Relaxed structures from a DFT study of interstitial H in amorphous In-W oxide (In:W = 14:1)

They can include metastable forms and reference structures, such as a clean host or a free molecule. Learned potentials proposed many of the starting structures, and made any amorphous part.

A periodic cell (HIn56O96W4, charge +1), relaxed in r2SCAN:
157
Lattice="12.7012 0 0 0 12.7012 0 0 0 12.7012" pbc="T T T"
In 4.356 7.436 0.318
O 5.545 11.034 0.292
O 2.095 12.07 0.34
O 1.411 2.646 0.445
O 8.716 10.551 0.565
O 8.183 7.581 0.668
In 3.136 1.313 0.798
O 3.032 9.003 0.827
In 6.234 0.2 0.878
O 7.039 3.241 0.853
O 0.703 6.252 0.929
O 0.146 9.179 1.228
In 0.161 11.268 1.227
In 1.991 4.547 1.342
In 5.411 4.503 1.324
In 11.35 5.493 1.266
In 9.957 8.895 1.296
In 12.151 2.019 1.421
In 3.592 10.855 1.389
O 9.382 4.737 1.559
O 3.716 5.953 1.688
O 5.723 8.601 1.704
O 3.824 3.229 1.83
In 8.732 2.786 1.969
O 12.422 3.933 2.187
O 4.412 12.616 2.194
O 0.039 0.297 2.319
In 8.999 11.882 2.293
O 7.595 0.777 2.433
O 10.573 7.199 2.402
O 10.687 10.572 2.41
O 10.244 1.429 2.515
In 8.385 6.317 2.489
In 0.602 7.657 2.574
O 6.467 5.578 2.757
O 7.189 10.681 2.906
O 2.466 1.614 3.107
O 1.884 11.049 3.107
W 6.286 9.189 3.305
O 7.82 8.137 3.429
O 1.952 4.215 3.518
O 2.337 7.892 3.615
O 12.667 5.999 3.783
W 3.54 2.851 3.911
O 8.035 3.385 3.87
In 3.742 6.496 3.92
O 5.041 1.837 4.001
O 4.798 10.259 3.983
In 1.238 0.172 4.086
O 4.436 4.531 4.145
W 0.126 4.085 4.267
O 12.483 8.807 4.272
In 4.641 12.313 4.338
O 0.01 2.221 4.352
In 10.794 1.081 4.519
O 11.029 4.195 4.518
In 10.963 6.94 4.547
O 5.3 7.821 4.451
In 11.033 10.325 4.459
O 9.411 11.902 4.468
In 7.293 1.578 4.648
O 8.921 5.938 4.603
In 1.741 9.649 4.614
In 6.481 4.694 4.661
O 12.086 12.204 4.976
O 9.887 8.659 5.282
O 7.012 9.471 5.447
O 2.91 12.683 5.442
O 6.544 12.54 5.518
In 9.301 4.071 5.622
In 8.011 7.591 5.604
O 9.274 1.876 5.714
O 2.98 2.768 5.657
O 6.469 3.026 5.942
O 0.726 4.456 5.942
In 8.199 11.119 5.906
In 5.042 9.188 6.138
O 6.653 6.085 6.209
O 3.331 6.177 6.247
O 2.949 9.005 6.201
O 0.972 10.818 6.364
O 10.866 6.398 6.561
O 10.868 10.592 6.68
O 4.624 11.05 6.907
O 0.678 0.691 7.027
W 12.204 11.853 7.122
In 2.599 4.309 7.184
In 2.752 1.098 7.311
O 11.264 3.289 7.316
In 2.004 7.476 7.33
In 10.708 8.451 7.328
O 10.933 0.441 7.518
O 8.464 3.999 7.603
In 5.12 6.251 7.566
O 0.103 8.258 7.583
In 2.696 10.713 7.601
In 12.022 5.179 7.729
O 8.62 7.735 7.669
In 5.994 12.341 7.719
In 9.466 2.022 7.917
O 7.691 10.935 7.903
O 4.715 1.312 8.041
In 6.206 2.882 7.957
O 4.567 4.239 8.043
O 5.582 8.396 8.184
O 1.28 5.694 8.283
O 7.592 1.193 8.438
In 12.487 2.032 8.45
O 1.848 2.741 8.448
In 8.617 5.745 8.731
O 12.63 11.291 8.764
O 2.476 9.011 8.87
O 2.683 12.271 8.939
In 7.569 8.997 8.986
O 3.745 6.425 9.214
O 10.654 5.63 9.301
O 6.474 5.772 9.289
O 10.78 9.06 9.391
In 0.268 9.245 9.436
O 10.54 2.293 9.71
O 5.773 12.081 9.824
H 6.593 6.544 9.87
In 4.112 8.336 9.969
O 5.762 2.925 10.13
O 9.839 12.178 10.136
In 7.799 12.282 10.138
In 4.646 1.019 10.33
In 4.722 4.8 10.345
O 8.466 7.202 10.329
O 0.221 1.09 10.361
In 1.591 5.89 10.414
O 0.118 4.248 10.488
In 10.738 7.331 10.665
O 0.224 7.476 10.701
O 7.947 10.124 10.678
In 1.58 12.176 10.798
In 10.713 4.034 10.913
O 8.49 4.224 10.912
In 1.517 2.79 10.951
O 1.062 10.21 11.099
In 10.969 0.834 11.227
O 2.803 1.192 11.169
O 2.878 4.412 11.269
In 10.123 10.511 11.29
O 5.543 8.349 11.45
O 2.837 7.33 11.482
In 7.23 2.678 11.595
O 7.77 0.717 11.952
In 8.103 5.966 12.044
O 10.5 5.797 12.09
O 10.771 8.798 12.137
O 5.774 5.544 12.181
In 1.298 8.512 12.339
O 11.518 11.863 12.38
O 5.034 1.447 12.451
O 10.886 2.503 12.518
In 6.936 9.561 12.522

A periodic cell (HIn56O96W4, charge +1), relaxed in HSE06:
157
Lattice="12.7012 0 0 0 12.7012 0 0 0 12.7012" pbc="T T T"
In 4.353 7.461 0.323
O 5.472 11.16 0.277
O 2.102 12.105 0.327
O 1.432 2.667 0.457
O 8.617 10.495 0.535
In 3.115 1.342 0.828
O 8.245 7.403 0.755
O 3.088 9.066 0.774
In 6.209 0.295 0.882
O 7.063 3.227 0.853
O 0.7 6.223 0.97
In 0.182 11.302 1.138
O 0.228 9.238 1.211
In 5.413 4.49 1.301
In 11.362 5.462 1.277
In 9.836 8.809 1.3
In 1.98 4.551 1.401
In 3.566 10.907 1.415
In 12.14 2.019 1.461
O 9.468 4.661 1.678
O 3.737 5.963 1.663
O 5.756 8.644 1.651
O 3.82 3.258 1.859
In 8.726 2.753 2.005
O 12.437 3.917 2.232
O 4.404 12.659 2.208
O 0.065 0.276 2.294
In 8.919 11.793 2.316
O 7.612 0.744 2.409
O 10.69 7.204 2.407
O 10.537 10.467 2.428
In 8.388 6.213 2.521
O 10.268 1.466 2.553
In 0.489 7.663 2.556
O 6.47 5.509 2.756
O 7.189 10.638 2.966
O 2.461 1.636 3.134
O 1.974 11.076 3.147
W 6.267 9.141 3.288
O 7.776 8.075 3.425
O 1.955 4.222 3.551
O 2.266 7.87 3.559
O 12.666 5.975 3.829
W 3.525 2.867 3.934
O 7.987 3.368 3.882
In 3.667 6.493 3.898
O 5.043 1.891 4.014
O 4.818 10.264 3.969
In 1.235 0.166 4.089
O 4.395 4.564 4.169
W 0.112 4.077 4.302
O 12.469 8.835 4.255
In 4.605 12.312 4.316
O 0.007 2.218 4.356
O 5.228 7.83 4.376
In 10.781 1.076 4.533
In 10.996 10.315 4.454
O 9.381 11.892 4.485
O 11.039 4.172 4.612
O 8.957 5.936 4.609
In 10.97 6.929 4.568
In 1.726 9.625 4.58
In 7.26 1.593 4.698
In 6.416 4.688 4.666
O 12.068 12.202 4.952
O 9.89 8.637 5.288
O 2.924 0.031 5.437
O 6.981 9.417 5.445
O 6.487 12.559 5.507
In 9.242 4.053 5.586
In 8.034 7.582 5.602
O 9.268 1.875 5.719
O 2.999 2.789 5.673
In 8.086 11.12 5.833
O 6.509 3.065 5.987
O 0.746 4.436 5.957
O 6.618 6.124 6.149
In 5.009 9.169 6.102
O 2.927 8.982 6.17
O 3.326 6.183 6.284
O 0.991 10.845 6.31
O 10.924 6.433 6.588
O 10.925 10.56 6.661
O 4.604 11.011 6.906
O 0.688 0.678 7.017
W 12.212 11.846 7.098
In 2.603 4.315 7.211
In 2.757 1.092 7.314
In 2.005 7.473 7.347
In 10.74 8.454 7.336
O 11.327 3.265 7.378
O 10.946 0.421 7.498
O 8.552 4.041 7.582
In 5.137 6.239 7.561
O 0.138 8.294 7.595
In 2.669 10.685 7.569
In 12.03 5.166 7.739
O 8.63 7.742 7.665
In 5.935 12.311 7.732
O 7.65 10.956 7.842
In 9.508 2.052 7.915
In 6.188 2.854 7.977
O 4.58 4.235 8.046
O 4.72 1.301 8.051
O 5.588 8.394 8.164
O 1.281 5.698 8.31
O 7.623 1.221 8.431
O 1.866 2.729 8.436
In 12.531 1.999 8.455
In 8.674 5.768 8.722
O 12.643 11.276 8.722
O 2.498 9.007 8.867
In 7.56 9.028 8.918
O 2.683 12.243 8.887
O 6.521 5.755 9.247
O 3.798 6.422 9.219
O 10.688 5.633 9.324
O 10.8 9.02 9.397
In 0.26 9.249 9.45
O 10.54 2.275 9.732
H 6.646 6.534 9.809
O 5.786 12.12 9.833
In 4.124 8.321 9.951
O 5.791 2.932 10.143
In 7.819 12.347 10.076
O 9.835 12.161 10.178
In 4.743 4.804 10.331
O 8.479 7.197 10.324
O 0.247 1.077 10.358
In 4.696 1.055 10.387
In 1.582 5.891 10.442
O 0.144 4.244 10.53
O 7.902 10.158 10.606
In 10.759 7.324 10.703
O 0.245 7.502 10.74
In 1.638 12.187 10.743
In 10.747 4.019 10.922
O 8.528 4.234 10.922
In 1.537 2.793 10.973
O 2.82 1.195 11.123
O 1.07 10.25 11.081
In 11.006 0.817 11.218
O 2.897 4.411 11.206
In 10.05 10.511 11.354
O 2.851 7.336 11.48
O 5.523 8.383 11.454
In 7.284 2.72 11.587
O 7.694 0.74 11.904
In 8.083 5.976 12.001
O 10.528 5.765 12.105
O 5.804 5.513 12.155
O 10.705 8.795 12.163
In 1.357 8.568 12.325
In 6.806 9.741 12.407
O 11.452 11.854 12.407
O 4.979 1.515 12.492
O 10.947 2.47 12.51

A periodic cell (In56O96W4), relaxed in r2SCAN:
156
Lattice="12.7012 0 0 0 12.7012 0 0 0 12.7012" pbc="T T T"
O 5.518 11.086 0.275
O 2.056 12.055 0.332
In 4.287 7.361 0.39
O 1.389 2.659 0.454
O 8.107 7.61 0.539
O 8.697 10.586 0.56
O 7.105 3.165 0.668
In 6.21 0.296 0.811
In 3.04 1.268 0.847
O 3.047 9.013 0.781
O 0.758 6.216 1.014
O 0.185 9.172 1.224
In 0.097 11.251 1.16
In 5.43 4.338 1.25
In 11.419 5.452 1.34
In 9.893 8.903 1.26
In 3.57 10.858 1.396
In 12.127 1.975 1.451
In 1.988 4.514 1.473
O 9.549 4.638 1.749
O 5.678 8.59 1.677
O 3.69 5.897 1.778
In 8.727 2.74 1.911
O 3.805 3.189 1.861
O 4.394 12.603 2.202
O 0.068 0.253 2.303
O 12.454 3.848 2.284
In 8.395 6.273 2.276
In 8.976 11.878 2.289
O 7.556 0.754 2.41
O 10.531 7.221 2.37
O 10.675 10.56 2.391
O 10.216 1.344 2.518
O 6.506 5.484 2.604
In 0.571 7.649 2.591
O 7.201 10.603 2.917
O 2.442 1.602 3.131
O 1.924 11.015 3.153
W 6.27 9.116 3.288
O 7.78 8.025 3.376
O 1.961 4.203 3.64
O 2.308 7.863 3.628
O 8.004 3.309 3.808
O 12.57 5.92 3.777
W 3.534 2.828 3.945
O 5.037 1.811 4.03
In 3.665 6.428 3.993
O 4.801 10.208 3.989
In 1.231 0.128 4.102
O 4.465 4.485 4.15
W 0.059 4.024 4.335
O 12.464 8.78 4.271
In 4.641 12.263 4.311
O 12.686 2.154 4.374
O 5.265 7.767 4.416
In 11.014 10.297 4.441
In 10.752 1.048 4.538
In 10.893 6.908 4.525
O 9.387 11.873 4.47
In 7.259 1.552 4.64
In 6.499 4.724 4.552
O 8.895 5.873 4.561
In 1.731 9.603 4.647
O 11.001 4.078 4.732
O 12.058 12.163 4.968
O 9.877 8.65 5.273
O 7 9.403 5.417
O 2.934 12.652 5.42
O 6.523 12.513 5.495
In 9.124 4.022 5.633
In 8.022 7.542 5.577
O 3.003 2.736 5.692
O 9.271 1.852 5.769
O 6.576 3.09 5.924
In 8.139 11.078 5.868
O 0.692 4.36 6.011
In 5.032 9.152 6.12
O 3.344 6.139 6.239
O 6.639 6.061 6.151
O 2.946 8.956 6.24
O 0.976 10.789 6.367
O 10.919 6.397 6.545
O 10.887 10.572 6.697
O 0.729 0.649 6.912
O 4.626 11.025 6.897
W 12.21 11.825 7.111
In 2.612 4.308 7.183
In 2.824 1.056 7.267
In 10.722 8.4 7.347
In 2.087 7.433 7.456
O 11.002 0.467 7.585
In 5.216 6.229 7.616
O 8.624 7.708 7.618
O 0.15 8.242 7.608
In 2.707 10.674 7.614
O 11.237 3.242 7.713
O 8.461 3.98 7.674
In 5.978 12.32 7.734
In 11.976 5.183 7.806
In 6.253 2.882 7.941
O 7.67 10.904 7.87
O 4.75 1.321 8.034
In 9.471 1.999 8.021
O 4.58 4.212 8.041
O 5.582 8.412 8.171
In 12.682 1.98 8.345
O 1.25 5.646 8.292
O 7.575 1.124 8.371
O 1.952 2.694 8.415
O 12.666 11.302 8.759
In 8.495 5.739 8.858
O 2.638 12.27 8.889
O 2.516 9.049 8.961
In 7.587 8.987 8.955
O 3.638 6.469 9.072
O 10.588 5.7 9.322
O 6.407 5.84 9.397
O 10.802 9.072 9.401
In 0.273 9.239 9.443
O 5.727 12.101 9.843
In 4.192 8.257 9.975
O 9.678 2.384 10.137
O 5.892 2.899 10.142
O 9.823 12.204 10.074
In 7.767 12.3 10.128
In 4.728 4.746 10.237
O 8.523 7.455 10.247
O 0.066 1.15 10.309
In 4.669 1.085 10.39
O 0.057 4.189 10.396
In 1.554 5.869 10.414
In 10.699 7.341 10.745
O 0.242 7.484 10.712
O 7.914 10.181 10.665
In 1.512 12.193 10.728
In 1.465 2.79 10.974
In 10.653 4.134 10.951
O 8.415 4.691 10.966
O 2.726 1.175 11.083
O 2.868 4.375 11.118
O 0.968 10.252 11.129
In 10.831 0.898 11.244
In 10.118 10.522 11.204
In 7.655 2.785 11.357
O 2.866 7.308 11.47
O 5.66 8.215 11.494
In 7.296 6.458 11.594
O 7.711 0.756 11.909
O 10.848 5.805 12.133
O 10.792 8.87 12.144
O 5.465 5.545 12.207
In 1.318 8.525 12.314
O 11.45 11.92 12.357
O 4.861 1.457 12.499
In 6.915 9.641 12.534
O 10.876 2.534 12.577

A periodic cell (HIn56O96W4, charge -1), relaxed in r2SCAN:
157
Lattice="12.7012 0 0 0 12.7012 0 0 0 12.7012" pbc="T T T"
O 12.002 12.635 0.081
O 5.654 11.065 0.238
In 4.246 7.4 0.392
O 7.908 7.571 0.403
O 2.145 12.005 0.472
O 1.323 2.498 0.58
O 7.165 3.143 0.596
O 8.863 10.501 0.568
In 6.265 0.332 0.747
In 3.079 1.252 0.878
O 0.742 6.407 1.036
O 2.929 9.001 0.958
In 5.476 4.292 1.172
In 12.093 1.814 1.325
In 2.012 4.598 1.274
In 10.428 9.145 1.297
O 0.038 9.273 1.309
In 3.761 10.818 1.274
In 11.459 5.508 1.399
In 0.311 11.407 1.561
O 9.539 4.798 1.685
O 5.588 8.676 1.701
In 8.86 2.852 1.774
O 3.808 3.225 1.808
O 3.688 5.969 1.783
In 8.356 6.421 2.145
O 4.448 12.583 2.165
O 12.349 3.758 2.281
O 10.429 7.343 2.322
In 8.977 11.906 2.275
O 7.508 0.709 2.412
O 10.135 1.312 2.442
O 6.508 5.496 2.508
O 10.812 10.81 2.492
O 12.622 0.397 2.742
In 0.623 7.717 2.664
O 7.215 10.61 2.895
O 2.484 1.562 3.149
W 6.229 9.175 3.31
O 1.739 11.093 3.278
O 7.677 8.02 3.385
O 1.94 4.243 3.486
O 12.448 5.971 3.6
O 8.048 3.31 3.675
O 2.247 7.875 3.842
W 3.514 2.885 3.884
In 3.678 6.461 3.937
O 5.042 1.886 3.99
O 4.794 10.295 4.025
O 4.468 4.539 4.158
W 0.06 4.043 4.254
O 12.399 8.826 4.305
In 4.646 12.37 4.276
In 1.241 0.227 4.355
In 10.843 1.041 4.394
O 5.199 7.833 4.419
In 7.333 1.526 4.508
In 6.538 4.728 4.451
O 8.853 5.872 4.536
In 10.818 6.91 4.476
O 9.341 11.867 4.485
O 0.051 2.241 4.581
In 10.972 10.356 4.552
O 11.01 4.146 4.681
In 1.628 9.68 4.764
O 12.018 12.195 5.162
O 9.812 8.663 5.253
O 6.956 9.422 5.428
In 9.12 3.98 5.545
In 7.965 7.533 5.547
O 6.492 12.557 5.49
O 2.986 12.677 5.511
O 2.942 2.779 5.608
O 9.343 1.828 5.656
O 6.721 3.086 5.819
O 0.734 4.615 5.879
In 8.081 11.111 5.889
O 6.581 6.058 6.079
In 4.973 9.184 6.116
O 3.356 6.206 6.301
O 2.907 9.027 6.279
O 10.911 6.422 6.505
O 0.978 10.852 6.483
O 10.873 10.552 6.772
O 0.664 0.691 7.072
In 2.634 4.337 7.125
O 4.623 10.981 7.054
W 12.149 11.88 7.236
In 2.79 1.064 7.348
In 1.971 7.453 7.334
In 10.676 8.394 7.305
O 11.259 3.219 7.522
O 8.482 3.969 7.623
In 5.207 6.202 7.604
O 8.572 7.671 7.59
O 0.094 8.273 7.588
In 11.989 5.162 7.708
In 2.687 10.678 7.74
O 10.915 0.42 7.751
In 6.333 2.855 7.827
In 5.957 12.345 7.763
In 9.496 2.013 7.928
O 4.669 4.191 7.88
O 7.635 10.858 7.896
O 4.749 1.362 8.002
O 5.497 8.336 8.166
O 7.642 1.036 8.262
O 1.995 2.757 8.338
O 1.248 5.675 8.308
In 12.691 2.152 8.514
In 8.529 5.719 8.817
O 2.483 8.925 8.944
In 7.486 8.919 8.905
O 12.62 11.264 8.855
O 2.613 12.291 8.995
O 10.616 5.653 9.266
O 3.674 6.246 9.304
O 6.449 5.825 9.37
O 10.77 8.977 9.369
In 0.262 9.221 9.458
O 5.721 12.241 9.88
O 6.159 2.833 10.001
In 4.161 8.179 9.981
O 9.696 2.292 10.07
O 12.644 3.841 10.081
In 7.763 12.326 10.128
In 4.809 4.579 10.178
O 8.549 7.461 10.229
O 0.03 1.102 10.346
O 9.84 12.066 10.281
In 4.609 1.245 10.356
H 3.656 3.229 10.376
In 1.663 5.962 10.399
O 7.763 10.139 10.627
In 10.746 7.205 10.733
O 0.242 7.475 10.698
In 10.66 4.061 10.916
O 8.492 4.7 10.928
In 1.413 12.213 10.878
In 9.859 10.176 10.959
O 2.67 1.164 11.198
In 1.399 2.799 11.164
O 0.95 10.232 11.161
In 10.815 0.856 11.31
In 7.788 2.751 11.306
In 7.216 6.415 11.484
O 2.825 7.462 11.511
O 5.604 8.199 11.508
O 2.234 4.618 11.834
O 7.82 0.726 11.933
O 10.861 8.823 12.049
O 5.402 5.451 12.116
O 11.106 5.687 12.088
In 1.208 8.537 12.399
O 4.891 1.496 12.484
O 10.624 2.573 12.613
In 7.008 9.519 12.62

A periodic cell (HIn56O96W4, charge -1), relaxed in HSE06:
157
Lattice="12.7012 0 0 0 12.7012 0 0 0 12.7012" pbc="T T T"
O 11.973 12.644 0.124
O 5.697 11.084 0.233
In 4.259 7.435 0.387
O 7.867 7.557 0.398
O 2.16 12.032 0.456
O 1.324 2.501 0.6
O 7.184 3.119 0.601
O 8.838 10.48 0.613
In 6.284 0.352 0.751
In 3.076 1.271 0.9
O 2.964 9.054 0.908
O 0.722 6.385 1.069
In 5.503 4.288 1.156
In 3.799 10.857 1.196
In 12.08 1.813 1.341
In 2.033 4.63 1.272
In 10.439 9.162 1.287
O 0.055 9.287 1.288
In 11.448 5.496 1.4
In 0.326 11.425 1.564
O 9.524 4.818 1.693
O 5.585 8.711 1.715
In 8.866 2.876 1.8
O 3.818 3.261 1.794
O 3.693 6.011 1.76
In 8.344 6.439 2.137
O 4.444 12.579 2.167
O 12.296 3.742 2.307
O 10.422 7.359 2.309
In 8.961 11.876 2.307
O 7.502 0.673 2.43
O 10.122 1.335 2.469
O 6.524 5.465 2.505
O 10.797 10.799 2.509
O 12.632 0.402 2.743
In 0.572 7.711 2.664
O 7.227 10.581 2.954
O 2.492 1.58 3.146
W 6.213 9.171 3.331
O 1.706 11.097 3.299
O 7.63 7.984 3.406
O 1.918 4.237 3.458
O 12.411 5.96 3.603
O 8.028 3.309 3.684
O 2.213 7.868 3.814
W 3.504 2.907 3.871
In 3.664 6.486 3.902
O 5.032 1.924 3.97
O 4.443 4.573 4.137
O 4.818 10.314 4.056
W 0.039 4.036 4.258
O 12.388 8.832 4.291
In 4.629 12.385 4.263
In 1.234 0.223 4.351
In 10.831 1.046 4.405
O 5.155 7.852 4.412
In 7.315 1.536 4.51
In 6.508 4.726 4.451
In 10.8 6.895 4.482
O 9.329 11.842 4.507
O 0.047 2.244 4.579
O 8.865 5.864 4.567
In 10.96 10.35 4.56
O 11.011 4.134 4.728
In 1.607 9.664 4.757
O 12.003 12.212 5.164
O 9.817 8.641 5.254
O 6.938 9.39 5.442
O 2.988 0.026 5.496
In 9.098 3.967 5.541
O 6.464 12.577 5.48
O 2.957 2.818 5.582
In 7.973 7.522 5.558
O 9.334 1.829 5.655
O 6.725 3.097 5.826
O 0.741 4.611 5.859
In 8.01 11.111 5.851
O 6.556 6.075 6.049
In 4.954 9.187 6.119
O 3.353 6.207 6.337
O 2.893 9.016 6.264
O 10.965 6.438 6.513
O 0.995 10.878 6.453
O 10.925 10.515 6.755
O 0.656 0.68 7.103
In 2.641 4.34 7.125
O 4.61 10.971 7.071
W 12.147 11.879 7.226
In 1.976 7.444 7.347
In 10.705 8.386 7.295
In 2.792 1.049 7.354
O 11.282 3.194 7.562
O 8.507 3.97 7.619
In 5.217 6.192 7.597
O 8.588 7.66 7.59
O 0.124 8.285 7.597
O 10.89 0.38 7.727
In 11.989 5.141 7.706
In 2.669 10.659 7.721
In 6.327 2.833 7.824
In 5.943 12.33 7.785
In 9.504 2.006 7.934
O 4.684 4.191 7.882
O 7.609 10.847 7.862
O 4.75 1.349 8.006
O 5.504 8.322 8.164
O 7.644 1.034 8.263
O 2.005 2.75 8.297
O 1.24 5.667 8.327
In 0.019 2.144 8.544
In 8.551 5.71 8.823
O 12.609 11.238 8.825
O 2.508 8.917 8.936
In 7.488 8.91 8.877
O 2.609 12.266 8.969
O 10.633 5.643 9.275
O 3.689 6.242 9.319
O 6.468 5.825 9.356
O 10.792 8.949 9.361
In 0.275 9.216 9.457
O 5.728 12.262 9.891
O 6.171 2.827 10.002
In 4.175 8.169 9.973
O 9.702 2.276 10.078
O 12.636 3.779 10.102
In 7.763 12.331 10.139
In 4.84 4.585 10.167
O 8.559 7.454 10.221
O 9.826 12.06 10.327
O 0.039 1.062 10.352
In 4.635 1.268 10.379
H 3.668 3.274 10.415
In 1.692 5.987 10.405
O 7.77 10.128 10.6
In 10.771 7.189 10.742
O 0.263 7.492 10.72
In 1.46 12.222 10.839
In 10.667 4.044 10.918
O 8.498 4.691 10.924
In 9.858 10.145 10.894
O 0.98 10.253 11.131
O 2.68 1.193 11.151
In 1.388 2.801 11.207
In 10.837 0.844 11.32
In 7.802 2.752 11.305
In 7.231 6.412 11.469
O 2.836 7.478 11.512
O 5.596 8.212 11.509
O 2.187 4.633 11.841
O 7.791 0.738 11.918
O 10.817 8.823 12.038
O 5.439 5.436 12.104
O 11.101 5.669 12.09
In 1.244 8.588 12.388
O 4.874 1.473 12.504
O 10.639 2.563 12.606
In 7.023 9.52 12.611

A periodic cell (HIn56O96W4, charge +1), relaxed in r2SCAN:
157
Lattice="12.7012 0 0 0 12.7012 0 0 0 12.7012" pbc="T T T"
O 5.548 10.915 0.307
In 4.197 7.395 0.383
O 7.869 7.494 0.379
O 1.412 2.636 0.45
O 2.193 12.018 0.526
O 8.832 10.478 0.641
In 3.146 1.288 0.858
O 0.754 6.271 0.948
O 2.869 8.952 0.938
In 6.209 0.069 0.982
O 6.96 3.26 1.013
In 12.185 1.865 1.291
In 10.419 9.106 1.296
O 0.034 9.194 1.285
In 1.953 4.503 1.419
In 11.421 5.462 1.358
In 5.36 4.546 1.452
In 3.648 10.754 1.479
In 0.308 11.357 1.53
O 9.526 4.714 1.759
O 3.652 5.943 1.804
O 5.543 8.574 1.769
In 8.77 2.806 1.937
O 3.805 3.198 1.855
O 12.496 3.799 2.225
In 8.369 6.394 2.167
O 10.443 7.287 2.296
In 9.014 11.92 2.276
O 4.443 12.534 2.276
O 10.195 1.335 2.434
O 10.889 10.824 2.412
O 7.557 0.749 2.487
O -0.001 0.398 2.637
In 0.723 7.669 2.604
O 6.512 5.648 2.751
O 7.089 10.676 2.837
O 2.483 1.596 3.16
O 1.806 11.036 3.23
O 7.764 8.13 3.326
W 6.238 9.174 3.312
O 1.989 4.256 3.588
O 12.544 6 3.605
O 2.358 7.898 3.766
W 3.56 2.841 3.948
O 8.048 3.354 3.859
In 3.73 6.453 4.045
O 4.737 10.22 4.04
O 5.04 1.806 4.059
O 4.527 4.497 4.135
In 1.275 0.202 4.283
W 0.118 4.06 4.269
O 12.483 8.813 4.268
In 10.846 1.036 4.407
O 9.419 11.842 4.431
In 4.683 12.284 4.41
O 0.032 2.254 4.546
O 11.034 4.221 4.523
In 10.874 6.903 4.457
O 5.329 7.768 4.533
In 11.067 10.348 4.475
In 7.305 1.573 4.646
In 6.58 4.746 4.648
O 8.875 5.924 4.55
In 1.699 9.641 4.767
O 12.083 12.192 5.097
O 9.885 8.684 5.187
O 6.992 9.486 5.399
In 7.989 7.604 5.477
O 6.581 12.524 5.536
O 2.961 12.669 5.525
In 9.293 4.037 5.577
O 9.342 1.83 5.678
O 2.97 2.775 5.678
O 0.718 4.6 5.905
In 8.228 11.084 5.889
O 6.522 3.048 5.956
In 5.028 9.172 6.162
O 6.759 6.06 6.31
O 3.382 6.175 6.286
O 2.949 9.017 6.319
O 10.833 6.421 6.527
O 1.003 10.837 6.498
O 10.865 10.588 6.713
O 4.659 11.027 6.985
O 0.679 0.691 7.06
In 2.561 4.341 7.16
W 12.179 11.872 7.2
O 11.275 3.308 7.337
In 10.725 8.458 7.252
In 2.752 1.108 7.35
In 2.054 7.47 7.431
O 8.599 7.873 7.52
O 10.931 0.444 7.642
O 8.51 4.009 7.578
O 0.115 8.248 7.602
In 5.202 6.199 7.653
In 2.737 10.753 7.744
In 6.066 12.332 7.73
In 11.956 5.223 7.763
In 9.465 2.043 7.896
O 7.738 10.925 7.885
O 4.73 1.266 8.004
In 6.184 2.861 7.969
O 4.524 4.196 8.035
O 5.556 8.374 8.208
O 1.234 5.699 8.291
In 12.522 2.116 8.431
O 1.891 2.76 8.434
In 8.498 5.929 8.444
O 7.599 1.181 8.466
O 12.58 11.282 8.843
In 7.495 9.027 8.918
O 2.473 9.042 8.979
O 2.696 12.339 9.087
O 3.688 6.424 9.167
O 10.466 5.605 9.276
O 10.741 8.995 9.346
O 6.517 5.604 9.378
In 0.246 9.238 9.451
O 10.319 2.324 9.785
O 5.778 12.06 9.833
In 4.115 8.271 10.013
O 5.623 2.793 10.149
O 8.466 7.375 10.14
In 4.428 0.845 10.241
H 7.883 4.176 10.216
In 4.602 4.697 10.24
O 0.151 1.172 10.268
O 0.028 4.179 10.329
O 9.823 12.143 10.342
In 7.756 12.38 10.271
In 1.487 5.867 10.425
In 10.656 7.214 10.694
O 0.161 7.462 10.689
O 7.809 10.144 10.68
In 10.621 4.039 10.948
In 9.914 10.233 10.941
In 1.454 2.785 10.971
O 8.197 4.212 11.133
In 1.324 12.233 11.089
In 10.94 0.904 11.246
O 2.772 4.405 11.213
O 0.916 10.22 11.171
O 2.709 1.159 11.305
In 7.148 6.391 11.435
O 2.766 7.356 11.488
O 5.572 8.173 11.505
In 6.826 2.55 11.828
O 10.805 8.82 12.033
O 7.752 0.703 12.108
O 10.746 5.721 12.12
O 5.398 5.434 12.183
In 1.18 8.504 12.349
O 5.033 1.318 12.471
O 10.79 2.553 12.559
In 7.002 9.467 12.645
O 12.242 12.598 12.597
